First-principles data

Calculations on IM2 along the aqueous-phase pathway for Si–N bond breaking by the OH⁻ anion in the SiF$_{3}$-NHSiH$_{3}$ cluster model of silicon nitride (3 further explicit waters, etchant at 1 mol/L, associative path; at this point: adduct) with B3LYP-D4/C-PCM yield a Si-N distance (bond to the leaving group) of 1.976 Å, a Si-O distance (new bond) of 1.619 Å and an angle between the new bond and the bond to the leaving group of 94 degrees.